DFT results

At the RPBE on r²SCAN geometries level, the Sb interstitial (Sbᵢ) in Si₂Ti (Cmcm) (remark: not checked against measurements; it pushes an atom of Si off its site) shows a dissolution energy of Sb, referenced to bulk Sb of 5.94 eV. According to r2SCAN, the Zn-N pair (ZnGa–NAs) in cubic AsGa (charge -1, C3v symmetry, atom: the defect's N, with 3 Ga and 1 Zn as neighbours) has an on-site force constant along the stiffest axis (all other atoms fixed) of 11.8 eV/Å², a self-force constant along the middle principal axis with the rest of the lattice frozen of 11.8 eV/Å² and a minimum principal value of the onsite force-constant tensor Φii (all other atoms clamped) of 8.73 eV/Å². According to r2SCAN, GeTe (R3m) (polar rhombohedral structure, shear along [1̄21̄0] on (101̄1), other stresses fully relaxed) (remark: this method missed its lab check; the functionals may not fail in the same way) has a theoretical shear strength normalised by the shear modulus of 0.053. According to HSE06//r²SCAN+rVV10, Ni single adatom on one-layer WS₂, 1.5% biaxial stretch (remark: the same calculation in r2SCAN+rVV10 missed its lab check on barriers) has a lowest hopping diffusion barrier of 0.817 eV. At the r²SCAN+rVV10 level, a surface Si atom (bonded to Si, and to 3 F of the adsorbate; 2.3 Å above the adsorbate-free surface's top heavy atom) beside reacted ClF3 (split into Cl (on Si) and 3 × F (on Si)) on Si(110), with one H on each top Si atom (coverage 0.80 per nm²) (remark: other products may be lower) shows a Si-Si bond distance of 2.33 angstrom and a surface–adsorbate Si–F bond length of 1.58 angstrom. At the optB88-vdW//rev-vdW-DF2 level, HCOOH* → HCOO* + H* on Mo(321) precovered with 3.0 (CH₃)₃CN/nm² (A = 1.67 nm²) (remark: the same calculation in rev-vdW-DF2 missed its lab check on clean surfaces' barriers; the layer rearranges into a higher form than its reference, and a lower one may exist; the layer has a lower arrangement that the search missed; counts from the reactant's rearranged layer; the search may have missed a lower arrangement of the layer) shows a reverse reaction barrier with respect to separately adsorbed products of 2.39 eV. At the r²SCAN+rVV10 level, the reaction PH2* → PH* + H* (decomposition of an adsorbed fragment; the group's H moves to a surface Al atom that is two bonds from its site, and its P atom bonds to a surface As atom that is three or more bonds from its site) at two bonded surface atoms (Al-PH2 and As-H) on AlAs(110) slab, otherwise clean (simulation cell of area 1.36 nm²) shows a Δμz (outward), adsorbed-product state minus pre-step surface of 0.06 e Å. According to ωB97M-V//ωB97X-D3(BJ), the gas-phase dissociation SbMe2Ph⁺ → SbMe2⁺ + Ph (remark: not checked against measurements) has an energy change on dissociation at 0 K of 2.76 eV.